Computed values

Tungsten incorporated on the scandium sublattice in ScGaAl in P-6m2 (1 in every 12 substituted) was studied in DFT (PBEsol), where its density of states N(E) averaged over approximately E$_{F}$ ± 0.4 eV equals 0.379 states/eV per atom.
Cd$_{2}$Hg$_{3}$S$_{3}$Se$_{2}$ in Imm2 was studied in DFT (r2SCAN), where its unit-cell parameter a equals 4.255 Å, its b equals 4.258 Å and its unit-cell parameter c equals 29.94 Å.
Within r²SCAN+SOC, CaAuCuGe2 in I-4m2 is found to have a density of states N(E) averaged over approximately E$_{F}$ ± 0.2 eV of 0.297 states/eV per atom.
a (100)-oriented Hf$_{2}$Zn$_{2}$Ga surface in P4/mbm (t$_{film}$ = 6.4 Å) was studied in DFT (r2SCAN), where its calculated band gap equals 0.00 eV.
Within DFT (r2SCAN), Cu2SiSe4 in I-42m is found to have a unit-cell parameter a of 5.437 Å, a unit-cell parameter c of 10.46 Å, a theoretical density of 5.060 g cm⁻³, an average distance from each atom to its closest neighbor of 2.314 Å and a separation of the closest pair of atoms of 2.292 Å.
Cobalt incorporated on the iron sublattice in BaFeO$_{3}$ in Pm-3m (x_Co = 25%) was studied in DFT (r2SCAN), where its density of states N(E) averaged over approximately E$_{F}$ ± 0.4 eV equals 0.302 states/eV per atom, its spin polarization P close to the Fermi level equals -39.18 %, its total magnetic moment per cell equals 14.51 μ_B and its maximum local spin moment equals 3.165 μ_B.
Within DFT (r2SCAN), a (0001)-oriented Pt$_{3}$Te$_{2}$ surface in R32 (t$_{film}$ = 10.6 Å) is found to have a calculated band gap of 0.00 eV.
Ta11TiAl3C9 in Cm (far pair) was studied in DFT (r2SCAN), where its density of states N(E) averaged over approximately E$_{F}$ ± 0.4 eV equals 0.278 states/eV per atom.
Fluorine incorporated on the oxygen sublattice (site 1 of 3) in RbScCr$_{2}$O$_{8}$ in C2/m (1 in every 24 substituted) was studied in DFT (r2SCAN), where its total magnetic moment per cell equals 1 μ_B and its maximum local spin moment equals 0.784 μ_B.
Within HSEsol, RuO2 in Pa-3 is found to have a density of states N(E) averaged over approximately E$_{F}$ ± 0.4 eV of 0.271 states/eV per atom.
Within DFT (LDA), TaPt3Se8 in P-3m1 is found to have a density of states N(E) averaged over approximately E$_{F}$ ± 0.4 eV of 0.284 states/eV per atom.
Within HSE06+D3(BJ), Ti$_{2}$Pt$_{3}$S$_{5}$Se$_{5}$ in Cm is found to have a calculated minimum direct band gap of 0.848 eV.
Within DFT (PBEsol), the neutral silicon vacancy in PtSiSb in Pbca (24-atom supercell, referenced to the pure elements) is found to have an E$_{form}$ of 2.36 eV.
In$_{4}$NP$_{3}$ in P3m1 was studied in PET-OMat-S+D3(BJ) (machine-learned potential), where its atomic volume equals 23.0 A^3/atom.
Within hybrid DFT (HSE06), BaMg2AuSi in Fmm2 is found to have a density of states N(E) averaged over approximately E$_{F}$ ± 0.4 eV of 0.346 states/eV per atom.
A neutral strontium antisite on the copper site in SrCuGe in P4/nmm (24-atom supercell, referenced to the pure elements) was studied in PET-OMat-S (machine-learned potential), where its E$_{form}$ equals 1.74 eV.
The (101) surface of TaCo4Al5 in P4/mmm (8.3 Å film) was studied in DFT (LDA) (remark: doubtful: it includes the strain energy of another functional's geometry), where its specific surface energy equals 3.07 J/m².
Within DFT (r2SCAN), the (11-20) surface of Cd3ZnS3Te in R3m (4.1 Å film) is found to have an ionization potential (IP) of 5.46 eV.
Zinc incorporated on the aluminum sublattice (8-fold site) in RuRh$_{2}$Al$_{3}$ in P4/mmm (1 in every 12 substituted) was studied in AM05, where its density of states N(E) averaged over approximately E$_{F}$ ± 0.4 eV equals 0.360 states/eV per atom.
Within DFT (r2SCAN), a (10-10) thin film of Fe$_{2}$Ge (around 11 angstroms thick, outermost iron swapped out for nickel) is found to have an E$_{vac}$ − E$_{F}$ of 4.70 eV.
Within BEEF-vdW, a neutral niobium antisite on the zirconium site in Zr$_{2}$TaNbTe$_{8}$ in P-3m1 (36-atom supercell, referenced to the pure elements) (remark: doubtful: it includes the strain energy of another functional's geometry) is found to have an E$_{form}$ of 1.38 eV.
A neutral hydrogen interstitial defect in Ti$_{4}$TaC$_{4}$ in I4/m (calculated in a cell of 36 atoms) was studied in DFT (r2SCAN), where its density of states N(E) averaged over approximately E$_{F}$ ± 0.4 eV equals 0.354 states/eV per atom.
Within HSE03+SOC, the (100) surface of BaPt2Al2 in P4/nmm (11.1 Å film) is found to have a density of states N(E) averaged over approximately E$_{F}$ ± 0.2 eV of 0.457 states/eV per atom.
A (110) film of Ba2Zn (about 12 Å thick, with Hf for the outermost Ba) was studied in HSE12, where its density of states N(E) averaged over approximately E$_{F}$ ± 0.2 eV equals 0.545 states/eV per atom.
NaFeP in P4/nmm was studied in WC, where its density of states N(E) averaged over approximately E$_{F}$ ± 0.2 eV equals 0.409 states/eV per atom.
Within DFT (r2SCAN), a neutral silicon antisite on the gallium site in PtGaSi in P4/nmm (24-atom supercell, referenced to the pure elements) is found to have an E$_{form}$ of 0.26 eV.
Within DFT (r2SCAN), Nb$_{2}$WTiO$_{8}$ in Cmmm is found to have a unit-cell parameter a of 6.773 Å, a b of 6.877 Å, a unit-cell parameter c of 5.835 Å, a theoretical density of 6.665 g cm⁻³, an average distance from each atom to its closest neighbor of 1.951 Å and a separation of the closest pair of atoms of 1.903 Å.
Within PET-OMat-S (machine-learned potential), lead incorporated on the silver sublattice in SrAg$_{2}$GaGe in I4mm (1 in every 10 substituted) is found to have an energy of substitution of 0.09 eV.
a (11-20)-oriented KNaTeBr$_{6}$ surface in P312 (t$_{film}$ = 14.7 Å) was studied in DFT (PBEsol), where its CBM depth below vacuum equals 4.76 eV.
Within DFT (r2SCAN), cubic Ba₂HfNbO₆ in Fm-3m, cubic is found to have a formation energy of -3.43 eV atom⁻¹.
Cd substituting for Zn in Zn2Ti3O8 in C2/m (1 in 4) was studied in DD-RSH-CAM, where its calculated largest energy gap near the Fermi level equals 5.448 eV and its calculated energy separation between the highest filled and lowest empty states equals 5.448 eV.
The (11-20) surface of Ag2Cu7 in P-31m (4.6 Å film) was studied in r²SCAN+D3(BJ)-ATM, where its calculated band gap equals 0.00 eV.